Computed values

Compound & Symmetry & System & Theory & Remark & Result \\
\hline
AuGaS2 & Cc & (010) surface, 16.8 Å film & HSE06 & - & mean distance to the nearest neighbour 2.278 Å; distance between the film's outermost nuclei 16.62 Å; shortest distance between two atoms 2.147 Å \\
Hf$_2$TiCrC$_4$(010) surface & C2/m & 6.3 Å film & r²SCAN & - & magnetic moment 0.10 μB per atom \\
Y$_3$N$_2$ & R$\bar{3}$m & neutral Y vacancy (3-fold site), 35-atom cell & HSE06 & - & density of states within about 0.4 eV of the Fermi level 0.433 states/eV per atom \\
ZnInAsSe(11$\bar{2}$0) surface & R3m & 12.5 Å film & PBEsol & - & computed smallest direct gap 0.998 eV \\
InSb$_3$S$_6$ & Cmc2$_1$ & - & HSE06+D3 & - & volume 26.5 Å³ per atom \\
V$_2$NbMoS$_8$ & Imm2 & Cd dopant on a vanadium site, 1 in 4 & HSEsol & - & net spin moment of the cell 2.792 μB; largest spin moment on one atom 1.129 μB \\
Hf$_2$ZrSe$_2$Te$_4$ & P3m1 & neutral Te vacancy (site 2 of 4), 36-atom cell, from the pure elements & rev-vdW-DF2 & doubtful: it includes the strain energy of another functional's geometry & formation energy 3.30 eV \\
Sc$_4$AuZnGa$_2$ & R$\bar{3}$m & neutral Sc vacancy (next to 3 Au, 4 Ga and 1 Zn), 32-atom cell & r²SCAN & - & density of states within about 0.4 eV of the Fermi level 0.592 states/eV per atom \\